CuO₂Sn (space group P4mm), 2D sheet, N = 2 layers by PBE+D3(BJ) → average nearest-neighbor distance 2.025 angstrom, thickness between the outermost atoms 5.912 angstrom, mean interlayer d-spacing 4.349 angstrom
rock-salt AgCl (space group Fm-3m), (001) face, 8.4 Å thick by PBE → average nearest-neighbor distance 2.777 angstrom, z_max − z_min of the slab's atomic positions 5.720 angstrom, shortest interatomic contact 2.747 angstrom
AsIn₃PSb (space group P3m1), (11-20) face, 4.4 Å thick by PBEsol → average nearest-neighbor distance 2.576 angstrom, z_max − z_min of the slab's atomic positions 3.210 angstrom, shortest interatomic contact 2.489 angstrom
AlInO₄Zn (space group R3m), (11-20) face, 8.2 Å thick by PBE → average nearest-neighbor distance 1.924 angstrom, z_max − z_min of the slab's atomic positions 6.854 angstrom, shortest interatomic contact 1.783 angstrom
CHf₂N₂Ti (space group P-3m1), (10-10) face, 8.3 Å thick by PBE → average nearest-neighbor distance 2.079 angstrom, z_max − z_min of the slab's atomic positions 7.029 angstrom, shortest interatomic contact 1.923 angstrom
CdO₃Pd (space group Cc), (010) face, 21.3 Å thick by PBEsol → average nearest-neighbor distance 1.961 angstrom, z_max − z_min of the slab's atomic positions 19.45 angstrom, shortest interatomic contact 1.870 angstrom
GeMgO₃ (space group C2/m), (100) face, 10.7 Å thick by PBEsol → average nearest-neighbor distance 1.866 angstrom, z_max − z_min of the slab's atomic positions 9.469 angstrom, shortest interatomic contact 1.744 angstrom
Ga3SbS4 (space group I4/mmm), (100) surface, 8.2 Å film by PBE → average nearest-neighbor distance 2.552 angstrom, z_max − z_min of the slab's atomic positions 5.475 angstrom, shortest interatomic contact 2.387 angstrom
GeSe₈Sn₃ (space group P-3m1), 2D sheet, 1-layer slab by PBE+D3(BJ) → average nearest-neighbor distance 2.647 angstrom, thickness between the outermost atoms 3.215 angstrom, lattice parameter along the a axis 7.539 angstrom
GaInNSb (space group Cm), 2D sheet, 1-layer slab by rVV10 → average nearest-neighbor distance 2.221 angstrom, thickness between the outermost atoms 6.976 angstrom, lattice parameter along the a axis 3.327 angstrom, lattice parameter b 5.865 angstrom
AlTa (space group R-3m), (11-20) face, 8.8 Å thick by PBE → average nearest-neighbor distance 2.772 angstrom, z_max − z_min of the slab's atomic positions 7.125 angstrom, shortest interatomic contact 2.719 angstrom
AlAsGa₃P₃ (space group R3m), (11-20) face, 5.8 Å thick by PBEsol → average nearest-neighbor distance 2.351 angstrom, z_max − z_min of the slab's atomic positions 4.535 angstrom, shortest interatomic contact 2.316 angstrom
GeSi₃TiZr (space group C2), (100) face, 10.9 Å thick by PBE → average nearest-neighbor distance 2.558 angstrom, z_max − z_min of the slab's atomic positions 9.117 angstrom, shortest interatomic contact 2.412 angstrom
orthorhombic MgN₂Si, (100) face, 5.3 Å thick by PBE → average nearest-neighbor distance 1.755 angstrom, z_max − z_min of the slab's atomic positions 3.570 angstrom, shortest interatomic contact 1.663 angstrom
CdMg, (110)-cut slab, thickness ≈ 8 Å, Ca substituted for the outermost Cd by PBE → average nearest-neighbor distance 2.967 angstrom, thickness between the outermost atoms 7.687 angstrom, distance from a substituted site to the nearest host atom in the film 3.115 angstrom
As₂Pd₂Sr (space group I4/mmm), (100) face, 4.4 Å thick by r²SCAN → average nearest-neighbor distance 2.567 angstrom, z_max − z_min of the slab's atomic positions 2.463 angstrom, shortest interatomic contact 2.462 angstrom